Calculations on CuGaCl$_{4}$ (I$\bar{4}$) with DFT-LDA (remark: doubtful: it relaxed to a cell whose proportions differ from the given one's by over 8%) yield an electron effective mass m* of 0.43 m0.
Calculations on RbNaI$_{2}$O$_{6}$ (Pm) with DFT (PBEsol) yield a lowest q = 0 optical phonon frequency ν$_{opt}$ (minus sign if imaginary) of -50.41 cm-1, an average high-frequency dielectric constant of 3.898 and a n$_{∞}$ (orientational average) of 1.974.
With DFT (PBEsol), we obtain for LaHgSi (P63/mmc) a crystal density of 8.489 g/cm^3, an average nearest-neighbor distance ⟨d$_{NN}$⟩ of 2.795 Å, a lattice parameter a of 4.378 Å, a c-axis lattice parameter of 8.665 Å and an average distance from the Hg site to its 3 nearest neighbors of 2.527 Å.
Calculations on ZrAu (P4/nmm) with r2SCAN meta-GGA yield a phonon contribution to the basal-plane electrical resistivity at 300 K of 14.04 μΩ cm, a phonon-limited resistivity along the c axis at 300 K of 21.00 μΩ cm, an electron-phonon coupling constant λ of 0.267 and an electronic mean free path at T = 300 K of 8.957 nm.
With r2SCAN meta-GGA, we obtain for Ag$_{2}$InAlS$_{2}$Se$_{2}$ (P1) (remark: without LO-TO splitting) a maximum zone-center phonon frequency (no LO-TO splitting) of 422 cm-1.
Calculations on CaRu$_{2}$As$_{2}$ (I4/mmm) with MS-B86bl (remark: doubtful: it includes the strain energy of another functional's geometry) yield an enthalpy of formation of -0.67 eV atom⁻¹.
With DD-r2SCANH, we obtain for YMoN$_{3}$ (Cmcm) a computed band gap E$_{g}$ of 1.70 eV.
With HSE06 hybrid DFT, we obtain for MgAl$_{2}$O$_{4}$ (magnesium aluminum oxide) (Cmcm) an enthalpy of formation of -3.00 eV atom⁻¹. As measured, MgAl2O4 (Fd-3m) has a formation enthalpy of -2299.9 kJ/mol (298 K).